Simulation summary

hexagonal tantalum silicide (TaSi2) [P6222], Y-for-Si substitution / PBEsol on r2SCAN geometries (remark: not checked against measurements) / defect formation energy of dissolved Y, chemical potentials fixed by bulk Y and bulk Si: 3.21 eV
Nb atom dissolved interstitially in amorphous Ru80P20, atom relaxed after insertion at the largest voids, unweighted mean over sites / PBEsol on r2SCAN geometries (remark: not checked against measurements; a learned potential made the glass) / solution energy referenced to bulk Nb: -0.39 eV
Pd2Si [P-62m], Pt on Pd's site, the lowest of the inequivalent sites, rich limits set by the pure elements or spontaneous vacancies, ignoring other compounds / optB86b-vdW on r2SCAN geometries (remark: not checked against measurements) / solution energy of Pt under Pd-rich conditions, relative to bulk Pt: -0.08 eV / solution energy of Pt under Si-rich conditions, relative to bulk Pt: -1.09 eV
hexagonal hafnium boride (HfB2) [P6/mmm], nitrogen trapped by the hafnium vacancy, N coordinated by 2 B, vacancy formation energy included, N from NH3 releasing H2, removed Hf referenced to elemental Hf / r2SCAN+rVV10 on rescaled r2SCAN geometries (remark: not checked against measurements) / E_sol (no ZPE): 8.38 eV / solution energy with zero-point vibrational energy (ZPVE) evaluated at the r2SCAN level: 7.96 eV
cubic titanium carbide (TiC) [Fm-3m], Ga-for-Ti substitution, Δμi ≤ 0 and vacancy E_f ≥ 0 as the only bounds on the rich limits, no limits from other compounds / r2SCAN meta-GGA (remark: not checked against measurements) / solution energy of Ga under Ti-rich conditions, relative to bulk Ga: 4.38 eV / solution energy of Ga under C-rich conditions, relative to bulk Ga: 3.58 eV
trigonal tantalum nitride (Ta2N) [P-31m], P at an interstitial site, most stable, P-for-N kick-out, P surrounded by 6 Ta, host N relaxed off lattice sites, μ_P from PH3 with loss of H2 / PBEsol on rescaled r2SCAN geometries (remark: not checked against measurements; the lowest interstitial has a host atom off its site, which may take a high barrier to reach; in the undisturbed crystal it would dissolve less, bind to vacancies more strongly and perhaps move faster) / E_sol (no ZPE): 2.20 eV / solution energy with zero-point vibrational energy (ZPVE) evaluated at the r2SCAN level: 2.06 eV
hexagonal niobium silicide (NbSi2) [P6222], Zn-for-Si substitution, Δμi ≤ 0 and vacancy E_f ≥ 0 as the only bounds on the rich limits, no limits from other compounds / RPBE on r2SCAN geometries (remark: not checked against measurements) / solution energy of Zn under Nb-rich conditions, relative to bulk Zn: 0.08 eV / solution energy of Zn under Si-rich conditions, relative to bulk Zn: 0.87 eV
cubic Ta [Im-3m], substitutional Cr / PBEsol on r2SCAN geometries (remark: not checked against measurements) / solution energy of Cr relative to bulk Cr: 0.45 eV
Sn atom dissolved interstitially in amorphous Ru46W28N26, atom relaxed after insertion at the largest voids, unweighted mean over sites / r2SCAN meta-GGA (remark: not checked against measurements; a learned potential made the glass) / solution energy referenced to bulk Sn: 0.49 eV
hexagonal vanadium nitride (VN) [P-6m2], In at an interstitial site / PBEsol on r2SCAN geometries (remark: not checked against measurements; a structure wasn't relaxed in its final electronic state; it pushes an atom of V off its site) / solution energy of In relative to bulk In: 15.82 eV
cubic RhAl intermetallic [Pm-3m], Mn-for-Al substitution / optB86b-vdW on r2SCAN geometries (remark: not checked against measurements) / defect formation energy of dissolved Mn, chemical potentials fixed by bulk Mn and bulk Al: 1.39 eV
single Ni impurity atom in glassy SiO2 with 1 OH group to 6 Si, charge q = +2, EF − E_VBM = Eg/2, mean of the per-cell minimum-energy sites / PBEsol on r2SCAN geometries (remark: not checked against measurements; the glass is a bond-switching model) / solution energy referenced to bulk Ni: 4.39 eV / E_sol (ref. free Ni atom): -1.07 eV
NiSi [Pnma], Bi on Ni's site / optB86b-vdW on r2SCAN geometries (remark: not checked against measurements) / defect formation energy of dissolved Bi, chemical potentials fixed by bulk Bi and bulk Ni: 6.11 eV
cubic cobalt silicide (CoSi2) [Fm-3m], Nb-for-Si substitution, Δμi ≤ 0 and vacancy E_f ≥ 0 as the only bounds on the rich limits, no limits from other compounds / optB86b-vdW on r2SCAN geometries (remark: not checked against measurements) / solution energy of Nb under Co-rich conditions, relative to bulk Nb: -0.18 eV / solution energy of Nb under Si-rich conditions, relative to bulk Nb: 0.49 eV
cubic RuAl intermetallic [Pm-3m], Sc-for-Al substitution, Δμi ≤ 0 and vacancy E_f ≥ 0 as the only bounds on the rich limits, no limits from other compounds / PBEsol on r2SCAN geometries (remark: not checked against measurements) / solution energy of Sc under Ru-rich conditions, relative to bulk Sc: -0.93 eV / solution energy of Sc under Al-rich conditions, relative to bulk Sc: 0.32 eV
B atom dissolved interstitially in amorphous Cu50Zr50, atom relaxed after insertion at the largest voids, unweighted mean over sites / PBEsol on r2SCAN geometries (remark: not checked against measurements; a learned potential made the glass) / solution energy referenced to bulk B: -0.71 eV / E_sol at the saddle point of the easiest hop, referenced to bulk B: 0.16 eV
an extra Mo atom in amorphous SrTiO3, charge 0, mean over cells' lowest sites / PBEsol on r2SCAN geometries (remark: not checked against measurements; a learned potential made the glass) / solution energy referenced to bulk Mo: 2.46 eV / E_sol (ref. free Mo atom): -4.66 eV
Zn atom dissolved interstitially in amorphous Cu50Ta50, atom relaxed after insertion at the largest voids, unweighted mean over sites / PBEsol on r2SCAN geometries (remark: not checked against measurements; a learned potential made the glass) / solution energy referenced to bulk Zn: 0.31 eV / E_sol at the saddle point of the easiest hop, referenced to bulk Zn: 1.17 eV
cubic AuAl2 intermetallic [Fm-3m], Hf-for-Au substitution, Δμi ≤ 0 and vacancy E_f ≥ 0 as the only bounds on the rich limits, no limits from other compounds / RPBE on r2SCAN geometries (remark: not checked against measurements) / solution energy of Hf under Au-rich conditions, relative to bulk Hf: 3.52 eV / solution energy of Hf under Al-rich conditions, relative to bulk Hf: 2.27 eV
trigonal tantalum carbide (Ta2C) [P-3m1], Zr-for-Ta substitution / r2SCAN meta-GGA (remark: not checked against measurements) / defect formation energy of dissolved Zr, chemical potentials fixed by bulk Zr and bulk Ta: 0.16 eV
tetragonal tantalum nitride (Ta4N5) [I4/m], Ru at an interstitial site / optB86b-vdW on r2SCAN geometries (remark: not checked against measurements) / solution energy of Ru relative to bulk Ru: 3.42 eV
orthorhombic titanium silicide (TiSi2) [Cmcm], C at an interstitial site, preferred site, C from CH4 with H2 evolution / r2SCAN+rVV10 on rescaled r2SCAN geometries (remark: not checked against measurements) / E_sol (no ZPE): 3.69 eV / solution energy with zero-point vibrational energy (ZPVE) evaluated at the r2SCAN level: 3.15 eV
interstitial Ag atom in organosilicate glass (SiCOH) with 25% CH2 bridges, charge q = -1, EF − E_VBM = Eg/2, mean of the per-cell minimum-energy sites / r2SCAN+rVV10 on r2SCAN geometries (remark: not checked against measurements; the glass is a bond-switching model) / solution energy referenced to bulk Ag: 3.20 eV / E_sol (ref. free Ag atom): 0.03 eV
OsAl [Pm-3m], Cd on Al's site / PBEsol on r2SCAN geometries (remark: not checked against measurements) / defect formation energy of dissolved Cd, chemical potentials fixed by bulk Cd and bulk Al: 3.22 eV